DFT results

Task: estimate the r2SCAN+rVV10 result for the (110) Na2ZnSiTe4 surface (I-42m, tetragonal).
Answer: surface formation energy 0.3 J m-2

Q: What does r2SCAN+rVV10 give for the (116) KBaCu2Te4 surface (I4mm, tetragonal)?
A: The surface formation energy is 0.5 J m-2.

Task: estimate the r2SCAN+rVV10 result for the (120) Cd4Se3S surface (Pmn2_1, orthorhombic).
Answer: surface formation energy 0.5 J m-2

Q: What does r2SCAN+rVV10 give for the (001) Ba6Bi3O2 surface (I4/mmm, tetragonal)?
A: The surface formation energy is 0.3 J m-2.

Q: What does DFT-r2SCAN give for the (114) surface of CdGeAsP (I212121) (remark: may be polar)?
A: The surface formation energy is 0.8 J m-2.

Q: What does DFT-r2SCAN give for the (312) Cu4Zn3Ga surface (P4/mmm, tetragonal)?
A: The surface formation energy is 1.3 J m-2.

Q: What does DFT-r2SCAN give for the (20-21) FeSn2 surface (P6_222, hexagonal)?
A: The surface formation energy is 0.7 J m-2.

Task: estimate the DFT-r2SCAN result for the (12-35) Nb4Ru surface (R-3m, rhombohedral).
Answer: surface formation energy 2.7 J m-2